DFT results

When K4IBrCl2F4 (Amm2) is calculated with DFT-HSE06, the mean bond length at the I site for 2-fold coordination is 2.373 Å.
When Br4ICl3 (Imm2) is calculated with rVV10, the mean bond length at the I site for 2-fold coordination is 2.655 Å.
When KCaI2Br (Cmcm) is calculated with DFT-HSE06, the mean bond length at the I site for 2-fold coordination is 3.156 Å.
When ordered CdI0.5Cl2.5 (C2) is calculated with DFT-PBEsol, the mean bond length at the I site for 2-fold coordination is 2.565 Å and the mean bond length at the Cl site for 2-fold coordination is 2.489 Å.
We ran HSE06+D3 on In2IClBr4 (P1) and found that its mean bond length at the I site for 2-fold coordination is 2.860 Å.
We ran r2SCAN+D3(BJ) on Pd2Te2I3Br (Pm) and found that its mean bond length at the I site for 2-fold coordination is 3.010 Å and its mean bond length at the Br site for 2-fold coordination is 2.708 Å.